When HgCl2 (orthorhombic, Pnma) is measured, the density is 5.44 g/cm³ (298 K).
Q: What does HSE06+D3 give for mercury(II) chloride (HgCl2) (P-3m1)?
A: The density is 5.695 g/cc, the mean distance to the closest neighbouring atom is 2.688 angstrom, the a-axis lattice constant is 3.940 angstrom, the unit cell dimension c is 5.887 angstrom and the smallest separation between any mercury atom and another atom is 2.688 angstrom.

Q: What does DFT-PBEsol give for Ag5Zn2 (P-1)?
A: The density is 10.01 g/cc, the mean distance to the closest neighbouring atom is 2.736 angstrom, the a-axis lattice constant is 4.818 angstrom, the b lattice parameter is 4.878 angstrom, the unit cell dimension c is 4.978 angstrom and the avg. NN distance at the Zn site (12 neighbors) is 2.813 angstrom.

Q: What does r²SCAN+D3(BJ) give for C18H4Cl4As4S4 (P-1)?
A: The density is 2.422 g/cc, the mean distance to the closest neighbouring atom is 1.455 angstrom, the a-axis lattice constant is 7.149 angstrom, the b lattice parameter is 8.580 angstrom, the unit cell dimension c is 9.893 angstrom and the avg. NN distance at the As site (2 neighbors) is 1.940 angstrom.

Task: estimate the DFT-PBEsol result for Pt5Ni (P4/mmm) (spins alternating (100) planes).
Answer: density 20.09 g/cc and mean distance to the closest neighbouring atom 2.659 angstrom

Q: What does DFT-PBEsol give for Ta3Ag (Pm-3n)?
A: The density is 15.55 g/cc, the mean distance to the closest neighbouring atom is 2.666 angstrom, the a-axis lattice constant is 5.179 angstrom and the avg. NN distance at the Ag site (12 neighbors) is 2.895 angstrom.

Q: What does DFT (r2SCAN) give for Zn2Si2SbPAs2 (C2)?
A: The density is 4.590 g/cc, the mean distance to the closest neighbouring atom is 2.355 angstrom, the a-axis lattice constant is 12.30 angstrom, the b lattice parameter is 5.666 angstrom, the unit cell dimension c is 5.674 angstrom and the ∠(a, c) of the conventional cell is 116.4 °.

Q: What does DFT (r2SCAN) give for Cu5Ag4 (I4/m)?
A: The density is 9.657 g/cc, the mean distance to the closest neighbouring atom is 2.571 angstrom, the a-axis lattice constant is 9.354 angstrom, the unit cell dimension c is 2.944 angstrom and the mean distance between the Cu site and its first-shell neighbors is 2.706 angstrom.

Task: estimate the DFT (r2SCAN) result for AlB4NP4 (R3m).
Answer: density 2.882 g/cc, mean distance to the closest neighbouring atom 1.901 angstrom, smallest first-neighbour distance of phosphorus 1.937 angstrom and longest P bond length in the first coordination shell 1.975 angstrom

Q: What does DFT-PBEsol give for MoCoPt2 (P4/mmm)?
A: The density is 16.33 g/cc, the mean distance to the closest neighbouring atom is 2.676 angstrom, the a-axis lattice constant is 3.784 angstrom, the unit cell dimension c is 3.871 angstrom and the avg. NN distance at the Pt site (12 neighbors) is 2.696 angstrom.

Task: estimate the DFT (r2SCAN) result for Ni3Pb (Pm-3m).
Answer: density 11.89 g/cc, mean distance to the closest neighbouring atom 2.665 angstrom, a-axis lattice constant 3.768 angstrom and avg. NN distance at the Ni site (12 neighbors) 2.665 angstrom

Q: What does DFT-PBEsol give for LiCuSO4 (I-4)?
A: The density is 3.283 g/cc, the mean distance to the closest neighbouring atom is 1.642 angstrom, the a-axis lattice constant is 4.733 angstrom, the unit cell dimension c is 7.520 angstrom and the avg. NN distance at the Cu site (4 neighbors) is 2.067 angstrom.

Q: What does DFT (r2SCAN) give for Cu2CoAlO4 (P-3m1)?
A: The density is 5.831 g/cc, the mean distance to the closest neighbouring atom is 1.863 angstrom, the a-axis lattice constant is 2.839 angstrom, the unit cell dimension c is 11.30 angstrom and the avg. NN distance at the Co site (6 neighbors) is 1.908 angstrom.

Q: What does DFT-PBEsol give for K2AgCoCl6 (P-3m1)?
A: The density is 2.970 g/cc, the mean distance to the closest neighbouring atom is 2.479 angstrom, the a-axis lattice constant is 6.709 angstrom, the unit cell dimension c is 6.566 angstrom and the avg. NN distance at the K site (9 neighbors) is 3.306 angstrom.

Task: estimate the DFT (r2SCAN) result for Ti6CuGa2 (P-62m).
Answer: density 5.613 g/cc, mean distance to the closest neighbouring atom 2.625 angstrom, a-axis lattice constant 7.300 angstrom, unit cell dimension c 3.142 angstrom and mean distance between the Ti site and its first-shell neighbors 2.864 angstrom

Task: estimate the DFT (r2SCAN) result for YLu3Cu4C4 (Cmmm).
Answer: density 8.428 g/cc, mean distance to the closest neighbouring atom 2.059 angstrom, a-axis lattice constant 7.431 angstrom, b lattice parameter 13.07 angstrom and unit cell dimension c 7.433 angstrom

Q: What does DFT (r2SCAN) give for W3Co3Al2 (R32)?
A: The density is 12.16 g/cc, the mean distance to the closest neighbouring atom is 2.431 angstrom, the a-axis lattice constant is 6.966 angstrom, the unit cell dimension c is 7.624 angstrom and the avg. NN distance at the W site (12 neighbors) is 2.702 angstrom.

Q: What does DFT (r2SCAN) give for Ba2Pt2Pd2Sb3 (I-4m2)?
A: The density is 8.951 g/cc, the mean distance to the closest neighbouring atom is 2.850 angstrom, the a-axis lattice constant is 4.594 angstrom, the unit cell dimension c is 21.85 angstrom and the mean distance between the Sb site and its first-shell neighbors is 2.747 angstrom.

Q: What does DFT (r2SCAN) give for Ti4NbMoNi2 (P4/mmm)?
A: The density is 6.930 g/cc, the mean distance to the closest neighbouring atom is 2.671 angstrom, the a-axis lattice constant is 4.414 angstrom, the unit cell dimension c is 6.120 angstrom and the avg. NN distance at the Nb site (8 neighbors) is 2.716 angstrom.

Q: What does DFT (r2SCAN) give for BeZnSi2P4 (Ama2)?
A: The density is 2.957 g/cc, the mean distance to the closest neighbouring atom is 2.202 angstrom, the a-axis lattice constant is 7.393 angstrom, the b lattice parameter is 7.395 angstrom and the unit cell dimension c is 10.45 angstrom.

Q: What does DFT-PBEsol give for Fe3Pd (Cmmm)?
A: The density is 9.252 g/cc, the mean distance to the closest neighbouring atom is 2.445 angstrom, the a-axis lattice constant is 2.960 angstrom, the b lattice parameter is 4.135 angstrom, the unit cell dimension c is 8.036 angstrom and the avg. NN distance at the Pd site (8 neighbors) is 2.561 angstrom.

Task: estimate the DFT (r2SCAN) result for Cu2SnBi (P-6m2).
Answer: density 9.395 g/cc and mean distance to the closest neighbouring atom 2.627 angstrom

Q: What does DFT (r2SCAN) give for W2Si3 (C2/m)?
A: The density is 9.730 g/cc, the mean distance to the closest neighbouring atom is 2.466 angstrom, the a-axis lattice constant is 12.54 angstrom, the b lattice parameter is 3.165 angstrom, the unit cell dimension c is 8.539 angstrom and the ∠(a, c) of the conventional cell is 114.4 °.

Task: estimate the DFT (r2SCAN) result for Lu3Sb2Te (P63/mmc).
Answer: density 8.826 g/cc, mean distance to the closest neighbouring atom 3.003 angstrom, a-axis lattice constant 4.300 angstrom, unit cell dimension c 21.06 angstrom and avg. NN distance at the Lu site (6 neighbors) 3.042 angstrom

Task: estimate the DFT (r2SCAN) result for Y2Pt4CdGa (P-3m1).
Answer: density 12.19 g/cc, mean distance to the closest neighbouring atom 2.754 angstrom, a-axis lattice constant 4.457 angstrom, unit cell dimension c 9.030 angstrom and avg. NN distance at the Cd site (6 neighbors) 2.720 angstrom

Task: estimate the DFT (r2SCAN) result for Sr3Ga2S6 (I4/mmm).
Answer: density 3.747 g/cc, mean distance to the closest neighbouring atom 2.517 angstrom, a-axis lattice constant 4.673 angstrom, unit cell dimension c 24.13 angstrom and mean distance between the S site and its first-shell neighbors 2.390 angstrom

Task: estimate the DFT-PBEsol result for Na2NiS2 (Ibam) (remark: not the ground state).
Answer: density 2.940 g/cc, mean distance to the closest neighbouring atom 2.455 angstrom, a-axis lattice constant 6.106 angstrom, b lattice parameter 11.27 angstrom, unit cell dimension c 5.543 angstrom and avg. NN distance at the Ni site (4 neighbors) 2.227 angstrom

Q: What does DFT-PBEsol give for Cs2CuTe2 (C2/m)?
A: The density is 5.240 g/cc, the mean distance to the closest neighbouring atom is 3.111 angstrom, the a-axis lattice constant is 11.81 angstrom, the b lattice parameter is 8.430 angstrom, the unit cell dimension c is 3.939 angstrom and the ∠(a, c) of the conventional cell is 109.2 °.

Q: What does hybrid DFT (HSE06) give for LiAl2IO6 (R3)?
A: The density is 4.686 g/cc, the mean distance to the closest neighbouring atom is 1.905 angstrom, the a-axis lattice constant is 5.147 angstrom, the unit cell dimension c is 13.15 angstrom and the avg. NN distance at the Al site (6 neighbors) is 1.926 angstrom.

Q: What does DFT (r2SCAN) give for Sc3As2Bi (P63/mmc)?
A: The density is 6.038 g/cc, the mean distance to the closest neighbouring atom is 2.778 angstrom, the a-axis lattice constant is 3.957 angstrom, the unit cell dimension c is 20.02 angstrom and the avg. NN distance at the As site (6 neighbors) is 2.747 angstrom.

Q: What does DFT (r2SCAN) give for TaCd (Cmme)?
A: The density is 12.70 g/cc, the mean distance to the closest neighbouring atom is 2.852 angstrom, the a-axis lattice constant is 3.514 angstrom, the b lattice parameter is 4.589 angstrom, the unit cell dimension c is 9.509 angstrom and the avg. NN distance at the Cd site (12 neighbors) is 3.087 angstrom.

Task: estimate the DFT-PBEsol result for Mn2FeZnC (P4/mmm).
Answer: density 7.454 g/cc, mean distance to the closest neighbouring atom 2.039 angstrom, a-axis lattice constant 3.818 angstrom, unit cell dimension c 3.716 angstrom and avg. NN distance at the Fe site (2 neighbors) 1.858 angstrom

Q: What does DFT (r2SCAN) give for Sr4ZnSi3 (Pmm2)?
A: The density is 3.604 g/cc, the mean distance to the closest neighbouring atom is 2.902 angstrom, the a-axis lattice constant is 4.195 angstrom, the b lattice parameter is 4.713 angstrom, the unit cell dimension c is 11.65 angstrom and the avg. NN distance at the Zn site (2 neighbors) is 2.507 angstrom.